DFT results

r²SCAN+rVV10 predicts that Mo4Pt3Ag (#35) has a calculated energy band gap of 0.00 eV.
DFT-HSE06 gives Hf2ScN (#194) (uniaxial [11-20] strain of +1.2%) a density of states N(E) averaged over approximately EF ± 0.2 eV of 0.497 states/eV per atom, an E_strained − E_unstrained of 1.852 meV per atom and a uniaxial stress σ (positive in tension) of 2.840 GPa.